Calculated properties

r2SCAN run on Hf₂Ta₄Rh₇GeSb₅Te [P1], He at an interstitial site (remark: in a cell of 20 atoms) finished: binding energy of one added He atom = -0.62 eV, volume that one added He atom takes up = 2.8 Å³
r2SCAN run on ThCu₄Au [F4̄3m], He at an interstitial site (remark: in a cell of 24 atoms) finished: binding energy of one added He atom = -3.15 eV, volume that one added He atom takes up = 10.4 Å³
r2SCAN run on Zr₁₃N₁₅ [C2/m], He at an interstitial site finished: binding energy of one added He atom = -0.47 eV, volume that one added He atom takes up = 2.9 Å³, change of the cell's net moment with one He atom added = 0.00 μB
r2SCAN run on Ti₆Rh₃Pd₄GeAs₆ [R3], He at an interstitial site finished: binding energy of one added He atom = -0.70 eV, volume that one added He atom takes up = 3.5 Å³, change of the cell's net moment with one He atom added = 0.00 μB
r2SCAN run on LuTi₅Pt₅AuGe₆ [Pmm2], He at an interstitial site finished: binding energy of one added He atom = -0.99 eV, volume that one added He atom takes up = 2.9 Å³, change of the cell's net moment with one He atom added = 0.00 μB
r2SCAN run on TaWN₂ [C2/m], He at an interstitial site finished: binding energy of one added He atom = -1.26 eV, volume that one added He atom takes up = 1.7 Å³, change of the cell's net moment with one He atom added = 0.00 μB
r2SCAN run on Sc₂TaAlC₂ [P6₃/mmc], He at an interstitial site finished: binding energy of one added He atom = -1.21 eV, volume that one added He atom takes up = 4.8 Å³, change of the cell's net moment with one He atom added = 0.00 μB
r2SCAN run on ScRh3Ge2 [Imma], interstitial He finished: binding energy of one added He atom = -1.30 eV, volume that one added He atom takes up = 3.5 Å³, change of the cell's net moment with one He atom added = 0.00 μB
r2SCAN run on Sr₃Pd₄H₁₂ [P4/mmm], He at an interstitial site finished: binding energy of one added He atom = -0.17 eV, volume that one added He atom takes up = 1.4 Å³, change of the cell's net moment with one He atom added = 0.00 μB
r2SCAN run on gallium arsenate [I4̄], He at an interstitial site finished: binding energy of one added He atom = -0.18 eV, volume that one added He atom takes up = 8.1 Å³, change of the cell's net moment with one He atom added = 0.00 μB
r2SCAN run on skutterudite nickel triphosphide, He at an interstitial site finished: binding energy of one added He atom = -0.16 eV, volume that one added He atom takes up = 0.9 Å³, change of the cell's net moment with one He atom added = 0.00 μB
r2SCAN run on monoclinic strontium metaniobate, He at an interstitial site finished: binding energy of one added He atom = -0.37 eV, volume that one added He atom takes up = 2.4 Å³, change of the cell's net moment with one He atom added = 0.00 μB
r2SCAN run on Sc₃ZrN [P6₃/mmc], He at an interstitial site finished: binding energy of one added He atom = -1.49 eV, volume that one added He atom takes up = 3.7 Å³, change of the cell's net moment with one He atom added = 0.24 μB
r2SCAN run on Ta₄Ni₃P₄ [Pm], He at an interstitial site (remark: in a cell of 22 atoms) finished: binding energy of one added He atom = -2.29 eV, volume that one added He atom takes up = 4.5 Å³
r2SCAN run on CaZr₁₂C₈O₈ [R3̄m], He at an interstitial site finished: binding energy of one added He atom = -0.21 eV, volume that one added He atom takes up = 3.6 Å³, change of the cell's net moment with one He atom added = 0.00 μB
r2SCAN run on Sc3Zr6C8 [P1], interstitial He finished: binding energy of one added He atom = -0.74 eV, volume that one added He atom takes up = 3.2 Å³, change of the cell's net moment with one He atom added = -0.77 μB
r2SCAN run on Al₈CO₄N₄ [P1], He at an interstitial site finished: binding energy of one added He atom = -0.56 eV, volume that one added He atom takes up = 2.7 Å³, change of the cell's net moment with one He atom added = 0.00 μB
r2SCAN run on Hf₃AgC₂ [P6₃/mmc], He at an interstitial site finished: binding energy of one added He atom = -1.71 eV, volume that one added He atom takes up = 7.4 Å³, change of the cell's net moment with one He atom added = -0.56 μB
r2SCAN run on NaTi3Ru3AlTe [I-4m2], interstitial He finished: binding energy of one added He atom = -0.61 eV, volume that one added He atom takes up = 7.0 Å³, change of the cell's net moment with one He atom added = 0.00 μB
r2SCAN run on Pb(CO₃)₂ [P2₁/c], He at an interstitial site finished: binding energy of one added He atom = -0.32 eV, volume that one added He atom takes up = 12.7 Å³, change of the cell's net moment with one He atom added = 0.00 μB
r2SCAN run on NaPd2PtSi2 [Imm2], interstitial He (remark: in a cell of 12 atoms) finished: binding energy of one added He atom = -0.88 eV, volume that one added He atom takes up = 3.2 Å³
r2SCAN run on Ca₆FeCrN₆ [Amm2], He at an interstitial site finished: binding energy of one added He atom = -0.98 eV, volume that one added He atom takes up = 4.9 Å³, change of the cell's net moment with one He atom added = 0.00 μB
PBEsol run on NaZrTi₄NbSi₁₀As₂ [Amm2], He at an interstitial site (remark: with one Na atom pushed out of its site) finished: binding energy of one added He atom = -0.44 eV, volume that one added He atom takes up = 4.2 Å³
r2SCAN run on Mg₄Ir₆PtAs₆ [Im3̄m], He at an interstitial site (remark: in a cell of 17 atoms) finished: binding energy of one added He atom = -1.93 eV, volume that one added He atom takes up = 6.3 Å³